Simulation summary

Crystal  Space group  Case  Functional  Remark  Result
CdZn3Te4  P-43m, No. 215  conduction electrons  HSE06 with spin–orbit coupling  -  thermoelectric power at 900 K and a carrier density of 1e+18 cm⁻³ -373 μV K⁻¹; thermoelectric power at 900 K and a carrier density of 1e+19 cm⁻³ -191 μV K⁻¹; thermoelectric power at 900 K and a carrier density of 1e+20 cm⁻³ -100 μV K⁻¹
Pb3TiO5  P2_1, No. 4  conduction electrons  r2SCAN with spin–orbit coupling  -  thermoelectric power at 900 K and a carrier density of 1e+18 cm⁻³ -730 μV K⁻¹; thermoelectric power at 900 K and a carrier density of 1e+19 cm⁻³ -531 μV K⁻¹; thermoelectric power at 900 K and a carrier density of 1e+20 cm⁻³ -334 μV K⁻¹; thermoelectric power at 900 K and a carrier density of 1e+21 cm⁻³ -140 μV K⁻¹
BaSr4O5  C2/m, No. 12  conduction electrons  HSE06 with spin–orbit coupling  -  thermoelectric power at 900 K and a carrier density of 1e+18 cm⁻³ -658 μV K⁻¹; thermoelectric power at 900 K and a carrier density of 1e+19 cm⁻³ -460 μV K⁻¹; thermoelectric power at 900 K and a carrier density of 1e+20 cm⁻³ -266 μV K⁻¹; thermoelectric power at 900 K and a carrier density of 1e+21 cm⁻³ -99 μV K⁻¹
ZrNb3O6  R-3  holes  r2SCAN with spin–orbit coupling  The undoped crystal's own electrons and holes change the coefficient by 10 μV/K or more up to 10¹⁸ per cm³ at 900 K, and the second set's often at heavier doping and lower temperature too. Those values hang on the gap, and on giving electrons and holes the same relaxation time. r2SCAN usually makes a gap too narrow. HSE06 gives these bands a gap of 1.93 eV  thermoelectric power at 900 K and a carrier density of 1e+18 cm⁻³ 566 μV K⁻¹; thermoelectric power at 900 K and a carrier density of 1e+19 cm⁻³ 537 μV K⁻¹; thermoelectric power at 900 K and a carrier density of 1e+20 cm⁻³ 341 μV K⁻¹; thermoelectric power at 900 K and a carrier density of 1e+21 cm⁻³ 146 μV K⁻¹
HgCdS2  R3m, No. 160  conduction electrons  r2SCAN with spin–orbit coupling  The undoped crystal's own electrons and holes change the coefficient by 10 μV/K or more up to 10¹⁸ per cm³ at 900 K, and the second set's often at heavier doping and lower temperature too. Those values hang on the gap, and on giving electrons and holes the same relaxation time. r2SCAN usually makes a gap too narrow. HSE06 gives these bands a gap of 1.11 eV  thermoelectric power at 900 K and a carrier density of 1e+18 cm⁻³ -229 μV K⁻¹; thermoelectric power at 900 K and a carrier density of 1e+19 cm⁻³ -157 μV K⁻¹
GaAlSe3  Cc  holes  HSE06 with spin–orbit coupling  -  thermoelectric power at 900 K and a carrier density of 1e+18 cm⁻³ 724 μV K⁻¹; thermoelectric power at 900 K and a carrier density of 1e+19 cm⁻³ 526 μV K⁻¹; thermoelectric power at 900 K and a carrier density of 1e+20 cm⁻³ 329 μV K⁻¹; thermoelectric power at 900 K and a carrier density of 1e+21 cm⁻³ 143 μV K⁻¹
ZrSnO4  I-4m2, No. 119  conduction electrons  HSE06 with spin–orbit coupling  -  thermoelectric power at 900 K and a carrier density of 1e+18 cm⁻³ -545 μV K⁻¹; thermoelectric power at 900 K and a carrier density of 1e+19 cm⁻³ -348 μV K⁻¹; thermoelectric power at 900 K and a carrier density of 1e+20 cm⁻³ -165 μV K⁻¹
Zr3Ni4Bi2Sb2  I-42m, No. 121  hole-type charge carriers  HSE06 with spin–orbit coupling  -  thermoelectric power at 900 K and a carrier density of 1e+18 cm⁻³ 1 μV K⁻¹; thermoelectric power at 900 K and a carrier density of 1e+19 cm⁻³ 308 μV K⁻¹; thermoelectric power at 900 K and a carrier density of 1e+20 cm⁻³ 261 μV K⁻¹; thermoelectric power at 900 K and a carrier density of 1e+21 cm⁻³ 109 μV K⁻¹
black phosphorus  -  conduction electrons  HSE06 with spin–orbit coupling  -  thermoelectric power at 900 K and a carrier density of 1e+18 cm⁻³ -126 μV K⁻¹; thermoelectric power at 900 K and a carrier density of 1e+19 cm⁻³ -349 μV K⁻¹; thermoelectric power at 900 K and a carrier density of 1e+20 cm⁻³ -230 μV K⁻¹; thermoelectric power at 900 K and a carrier density of 1e+21 cm⁻³ -106 μV K⁻¹
Rb2BeF4  Pnma  electrons  HSE06 with spin–orbit coupling  -  thermoelectric power at 900 K and a carrier density of 1e+18 cm⁻³ -548 μV K⁻¹; thermoelectric power at 900 K and a carrier density of 1e+19 cm⁻³ -352 μV K⁻¹; thermoelectric power at 900 K and a carrier density of 1e+20 cm⁻³ -168 μV K⁻¹
CdIn2S4  Fd-3m  holes  HSE06 with spin–orbit coupling  -  thermoelectric power at 900 K and a carrier density of 1e+18 cm⁻³ 827 μV K⁻¹; thermoelectric power at 900 K and a carrier density of 1e+19 cm⁻³ 629 μV K⁻¹; thermoelectric power at 900 K and a carrier density of 1e+20 cm⁻³ 431 μV K⁻¹; thermoelectric power at 900 K and a carrier density of 1e+21 cm⁻³ 234 μV K⁻¹
Ba(AsF6)F  P-1, No. 2  hole-type charge carriers  HSE06 with spin–orbit coupling  -  thermoelectric power at 900 K and a carrier density of 1e+18 cm⁻³ 755 μV K⁻¹; thermoelectric power at 900 K and a carrier density of 1e+19 cm⁻³ 556 μV K⁻¹; thermoelectric power at 900 K and a carrier density of 1e+20 cm⁻³ 357 μV K⁻¹; thermoelectric power at 900 K and a carrier density of 1e+21 cm⁻³ 153 μV K⁻¹
rocksalt rubidium hydride  Fm-3m, No. 225  hole-type charge carriers  r2SCAN with spin–orbit coupling  -  thermoelectric power at 900 K and a carrier density of 1e+18 cm⁻³ 796 μV K⁻¹; thermoelectric power at 900 K and a carrier density of 1e+19 cm⁻³ 598 μV K⁻¹; thermoelectric power at 900 K and a carrier density of 1e+20 cm⁻³ 401 μV K⁻¹; thermoelectric power at 900 K and a carrier density of 1e+21 cm⁻³ 212 μV K⁻¹
K2UGeO6  P42/m  electrons  HSE06 with spin–orbit coupling  The electrons are so heavy that they may hop rather than move in bands, which the calculation assumes  thermoelectric power at 900 K and a carrier density of 1e+18 cm⁻³ -869 μV K⁻¹; thermoelectric power at 900 K and a carrier density of 1e+19 cm⁻³ -670 μV K⁻¹; thermoelectric power at 900 K and a carrier density of 1e+20 cm⁻³ -472 μV K⁻¹; thermoelectric power at 900 K and a carrier density of 1e+21 cm⁻³ -276 μV K⁻¹
Ca3CrN4  Pnma, No. 62  conduction electrons  r2SCAN with spin–orbit coupling  -  thermoelectric power at 900 K and a carrier density of 1e+18 cm⁻³ -720 μV K⁻¹; thermoelectric power at 900 K and a carrier density of 1e+19 cm⁻³ -522 μV K⁻¹; thermoelectric power at 900 K and a carrier density of 1e+20 cm⁻³ -325 μV K⁻¹; thermoelectric power at 900 K and a carrier density of 1e+21 cm⁻³ -141 μV K⁻¹
Li8SiO6 (octalithium silicate)  P6_3cm, No. 185  hole-type charge carriers  HSE06 with spin–orbit coupling  The holes are so heavy that they may hop rather than move in bands, which the calculation assumes  thermoelectric power at 900 K and a carrier density of 1e+18 cm⁻³ 885 μV K⁻¹; thermoelectric power at 900 K and a carrier density of 1e+19 cm⁻³ 687 μV K⁻¹; thermoelectric power at 900 K and a carrier density of 1e+20 cm⁻³ 488 μV K⁻¹; thermoelectric power at 900 K and a carrier density of 1e+21 cm⁻³ 290 μV K⁻¹
delafossite silver aluminate  R-3m, No. 166  hole-type charge carriers  HSE06 with spin–orbit coupling  -  thermoelectric power at 900 K and a carrier density of 1e+18 cm⁻³ 849 μV K⁻¹; thermoelectric power at 900 K and a carrier density of 1e+19 cm⁻³ 651 μV K⁻¹; thermoelectric power at 900 K and a carrier density of 1e+20 cm⁻³ 453 μV K⁻¹; thermoelectric power at 900 K and a carrier density of 1e+21 cm⁻³ 254 μV K⁻¹
LiNbF6 (lithium hexafluoroniobate)  R-3, No. 148  hole-type charge carriers  HSE06 with spin–orbit coupling  The holes are so heavy that they may hop rather than move in bands, which the calculation assumes  thermoelectric power at 900 K and a carrier density of 1e+18 cm⁻³ 952 μV K⁻¹; thermoelectric power at 900 K and a carrier density of 1e+19 cm⁻³ 754 μV K⁻¹; thermoelectric power at 900 K and a carrier density of 1e+20 cm⁻³ 555 μV K⁻¹; thermoelectric power at 900 K and a carrier density of 1e+21 cm⁻³ 357 μV K⁻¹
Y4N2Te2Se  C2/m, No. 12  conduction electrons  HSE06 with spin–orbit coupling  -  thermoelectric power at 900 K and a carrier density of 1e+18 cm⁻³ -574 μV K⁻¹; thermoelectric power at 900 K and a carrier density of 1e+19 cm⁻³ -469 μV K⁻¹; thermoelectric power at 900 K and a carrier density of 1e+20 cm⁻³ -273 μV K⁻¹; thermoelectric power at 900 K and a carrier density of 1e+21 cm⁻³ -75 μV K⁻¹
La2Cu2O2TeSe  P4mm, No. 99  hole-type charge carriers  r2SCAN with spin–orbit coupling  -  thermoelectric power at 900 K and a carrier density of 1e+18 cm⁻³ 655 μV K⁻¹; thermoelectric power at 900 K and a carrier density of 1e+19 cm⁻³ 458 μV K⁻¹; thermoelectric power at 900 K and a carrier density of 1e+20 cm⁻³ 269 μV K⁻¹; thermoelectric power at 900 K and a carrier density of 1e+21 cm⁻³ 120 μV K⁻¹
BaCaSi  P4/nmm, No. 129  hole-type charge carriers  r2SCAN with spin–orbit coupling  The undoped crystal's own electrons and holes change the coefficient by 10 μV/K or more up to 10¹⁸ per cm³ at 300 K, up to 10²⁰ at 600 K and up to 10²⁰ at 900 K, and the second set's often at heavier doping and lower temperature too. Those values, of which some even have their sign reversed, hang on the gap, and on giving electrons and holes the same relaxation time. r2SCAN usually makes a gap too narrow. HSE06 gives these bands a gap of 0.44 eV  thermoelectric power at 900 K and a carrier density of 1e+18 cm⁻³ -97 μV K⁻¹; thermoelectric power at 900 K and a carrier density of 1e+19 cm⁻³ -67 μV K⁻¹; thermoelectric power at 900 K and a carrier density of 1e+20 cm⁻³ 203 μV K⁻¹; thermoelectric power at 900 K and a carrier density of 1e+21 cm⁻³ 169 μV K⁻¹
olivine LiMgAsO4  -  hole-type charge carriers  r2SCAN with spin–orbit coupling  -  thermoelectric power at 900 K and a carrier density of 1e+18 cm⁻³ 798 μV K⁻¹; thermoelectric power at 900 K and a carrier density of 1e+19 cm⁻³ 599 μV K⁻¹; thermoelectric power at 900 K and a carrier density of 1e+20 cm⁻³ 402 μV K⁻¹; thermoelectric power at 900 K and a carrier density of 1e+21 cm⁻³ 208 μV K⁻¹
MgCd2ZnSe4  I-4, No. 82  hole-type charge carriers  r2SCAN with spin–orbit coupling  -  thermoelectric power at 900 K and a carrier density of 1e+18 cm⁻³ 702 μV K⁻¹; thermoelectric power at 900 K and a carrier density of 1e+19 cm⁻³ 504 μV K⁻¹; thermoelectric power at 900 K and a carrier density of 1e+20 cm⁻³ 310 μV K⁻¹; thermoelectric power at 900 K and a carrier density of 1e+21 cm⁻³ 145 μV K⁻¹
Y6Ge3S14  P3, No. 143  conduction electrons  HSE06 with spin–orbit coupling  -  thermoelectric power at 900 K and a carrier density of 1e+18 cm⁻³ -706 μV K⁻¹; thermoelectric power at 900 K and a carrier density of 1e+19 cm⁻³ -508 μV K⁻¹; thermoelectric power at 900 K and a carrier density of 1e+20 cm⁻³ -311 μV K⁻¹; thermoelectric power at 900 K and a carrier density of 1e+21 cm⁻³ -124 μV K⁻¹
BaSrMgWO6  F-43m, No. 216  conduction electrons  HSE06 with spin–orbit coupling  -  thermoelectric power at 900 K and a carrier density of 1e+18 cm⁻³ -793 μV K⁻¹; thermoelectric power at 900 K and a carrier density of 1e+19 cm⁻³ -594 μV K⁻¹; thermoelectric power at 900 K and a carrier density of 1e+20 cm⁻³ -396 μV K⁻¹; thermoelectric power at 900 K and a carrier density of 1e+21 cm⁻³ -201 μV K⁻¹
rutile magnesium fluoride  -  hole-type charge carriers  HSE06 with spin–orbit coupling  -  thermoelectric power at 900 K and a carrier density of 1e+18 cm⁻³ 812 μV K⁻¹; thermoelectric power at 900 K and a carrier density of 1e+19 cm⁻³ 614 μV K⁻¹; thermoelectric power at 900 K and a carrier density of 1e+20 cm⁻³ 417 μV K⁻¹; thermoelectric power at 900 K and a carrier density of 1e+21 cm⁻³ 234 μV K⁻¹
C4H8Li2O8  P-1, No. 2  hole-type charge carriers  r2SCAN with spin–orbit coupling  -  thermoelectric power at 900 K and a carrier density of 1e+18 cm⁻³ 789 μV K⁻¹; thermoelectric power at 900 K and a carrier density of 1e+19 cm⁻³ 590 μV K⁻¹; thermoelectric power at 900 K and a carrier density of 1e+20 cm⁻³ 391 μV K⁻¹; thermoelectric power at 900 K and a carrier density of 1e+21 cm⁻³ 188 μV K⁻¹
kesterite Ag2ZnSnTe4  -  hole-type charge carriers  HSE06 with spin–orbit coupling  -  thermoelectric power at 900 K and a carrier density of 1e+18 cm⁻³ 378 μV K⁻¹; thermoelectric power at 900 K and a carrier density of 1e+19 cm⁻³ 397 μV K⁻¹; thermoelectric power at 900 K and a carrier density of 1e+20 cm⁻³ 216 μV K⁻¹; thermoelectric power at 900 K and a carrier density of 1e+21 cm⁻³ 83 μV K⁻¹
LiErGe  P-62m, No. 189  hole-type charge carriers  r2SCAN with spin–orbit coupling  The undoped crystal's own electrons and holes change the coefficient by 10 μV/K or more up to 10²⁰ per cm³ at 300 K, up to 10²⁰ at 600 K and up to 10²¹ at 900 K, and the second set's often at heavier doping and lower temperature too. Those values, of which some even have their sign reversed, hang on the overlap, and on giving electrons and holes the same relaxation time. r2SCAN can close a real gap. In the DFT code and without spin-orbit coupling, HSE06 gives these bands no gap  thermoelectric power at 900 K and a carrier density of 1e+18 cm⁻³ -24 μV K⁻¹; thermoelectric power at 900 K and a carrier density of 1e+19 cm⁻³ -22 μV K⁻¹; thermoelectric power at 900 K and a carrier density of 1e+20 cm⁻³ 1 μV K⁻¹; thermoelectric power at 900 K and a carrier density of 1e+21 cm⁻³ 83 μV K⁻¹
Tb3WB7  Cmcm, No. 63  conduction electrons  HSE06  -  thermoelectric power at 900 K and a carrier density of 1e+18 cm⁻³ -7 μV K⁻¹; thermoelectric power at 900 K and a carrier density of 1e+19 cm⁻³ -8 μV K⁻¹; thermoelectric power at 900 K and a carrier density of 1e+20 cm⁻³ -12 μV K⁻¹; thermoelectric power at 900 K and a carrier density of 1e+21 cm⁻³ -43 μV K⁻¹
Sc2SiS  R-3m, No. 166  conduction electrons  r2SCAN with spin–orbit coupling  The undoped crystal's own electrons and holes change the coefficient by 10 μV/K or more up to 10²¹ per cm³ at 300 K, up to 10²¹ at 600 K and up to 10²¹ at 900 K, and the second set's often at heavier doping and lower temperature too. Those values hang on the overlap, and on giving electrons and holes the same relaxation time. r2SCAN can close a real gap. HSE06 gives these bands no gap  thermoelectric power at 900 K and a carrier density of 1e+18 cm⁻³ -16 μV K⁻¹; thermoelectric power at 900 K and a carrier density of 1e+19 cm⁻³ -16 μV K⁻¹; thermoelectric power at 900 K and a carrier density of 1e+20 cm⁻³ -17 μV K⁻¹; thermoelectric power at 900 K and a carrier density of 1e+21 cm⁻³ -20 μV K⁻¹
Cu2HgSiS4  I-42m  electrons  HSE06 with spin–orbit coupling  -  thermoelectric power at 900 K and a carrier density of 1e+18 cm⁻³ -463 μV K⁻¹; thermoelectric power at 900 K and a carrier density of 1e+19 cm⁻³ -272 μV K⁻¹; thermoelectric power at 900 K and a carrier density of 1e+20 cm⁻³ -132 μV K⁻¹